DFT results

Within transition-state theory on RPBE//r2SCAN+rVV10, the reaction GaCl3(g) + H* → GaCl2* + HCl(g) (exchange with a surface group; the two bonds swap partners) at a surface Ge atom next to Si on Si(001)-(2×1)-H surface (surface cell area 2.36 nm²) (remark: not checked against measurements) is found to have a log10 of the number of barrier crossings per second per free site from the gas at 1 Torr, 400 °C of -7.1, a log10 of the number of barrier crossings per second per free site from the gas at 1 Torr, 600 °C of -4.9, a log10 of the number of barrier crossings per second per free site from the gas at 1 Torr, 800 °C of -3.4 and a log10 of the number of barrier crossings per second per free site from the gas at 1 Torr, 1000 °C of -2.4.
the gas-phase reaction SiHMe(OEt)2 → Si(OEt)2 + CH4 was studied in r2SCAN-D4//PBE0-D3(BJ), where its ΔH_298K for the reaction equals 139.0 kJ mol⁻¹.
An O atom (neighbours Ga at 1.94 Å (which has 5 O), Zn at 1.95 Å (4 O), In at 2.21 Å (5 O), In at 2.33 Å (4 O); 4.62 Å from the defect) at an O vacancy holding two H (charge +1; as one H on metal and a hydroxyl; the missing O was bonded to 1 In, 1 Ga and 1 Zn; nearest metals Ga at 1.7 Å, Zn at 2.0 Å, Zn at 2.9 Å, In at 3.0 Å and In at 3.6 Å) in low-density a-InGaZnO$_4$ (ρ = 5.24 g/cm³) was studied in HSE06 on r2SCAN geometries (remark: a learned potential made the glass), where its s-orbital spin population in the atom's PAW sphere equals 0.008 electrons and its α minus β p-electron population in the atom's PAW sphere equals 0.045 electrons.
the reaction Rh(hfac)* + O* → Rh* + CF3C(O)2CHC(CF3)O* on Rh(111) (hfac: hexafluoroacetylacetonate) was studied in RPBE//rev-vdW-DF2 (remark: the saddle is only one stage's, and another may be higher; DFT didn't follow the whole path), where its reaction barrier referenced to the separately adsorbed reactants equals 1.39 eV.
O-site vacancy in amorphous quaternary In–Ga–Zn–O, In:Ga:Zn = 10:1:1 (mean across samples) was studied in DD-PBE0 + transition-state theory with r2SCAN prefactors (remark: a learned potential made the glass; not checked against measurements), where its lg(D / cm² s⁻¹) at 100 °C for q = +2 equals -18.9, its lg(D / cm² s⁻¹) at 200 °C for q = +2 equals -15.3, its lg(D / cm² s⁻¹) at 300 °C for q = +2 equals -13.0 and its lg(D / cm² s⁻¹) at 400 °C for q = +2 equals -11.3.
the reaction Ru(C2H5)F4* + H* → RuF4* + C2H6* on the Ru(0001) surface was studied in harmonic transition-state theory on optB88-vdW//rev-vdW-DF2 (remark: the same calculation in rev-vdW-DF2 missed its lab check on barriers; only an estimate, as no saddle converged), where its base-10 logarithm of the per-site forward rate constant in s⁻¹ at 200 °C and unit coverages equals 3.0, its base-10 logarithm of the per-site forward rate constant in s⁻¹ at 300 °C and unit coverages equals 4.9, its base-10 logarithm of the per-site forward rate constant in s⁻¹ at 400 °C and unit coverages equals 6.2 and its log10 k$_b$ (s⁻¹ per site, unit coverages) at 300 °C equals 3.8.
Within DD-PBE0 on HSE06 geometries, the B$_{Ga}$-v$_{Ga}$ complex in wurtzite GaN [P6$_3$mc, #186] (charge -2, spin 1/2, about C1 symmetry, nucleus: B with 4 N at 1.60 to 1.66 Å, part of the defect, 1.6 Å from the atom with the most spin) is found to have an isotropic hyperfine parameter a for ¹¹B of -21.5 MHz, a ¹¹B anisotropic hyperfine constant b (A∥ = a + 2b) of 2.81 MHz, a ¹¹B quadrupolar coupling constant C$_Q$ of -0.28 MHz and a site spin magnetisation (Voronoi-cell integration) of -0.011 electrons.
Within HSE06 (relaxed in HSE06), H interstitial in amorphous In-Ga-Zn-O (In:Ga:Zn = 3:1:2) (independent structural model 7 with 168 atoms) (remark: a learned potential made the glass; the activation energy is too high, to judge by measurements) is found to have an activation energy for long-range migration out of the deepest trap site, charge +1 of 1.46 eV.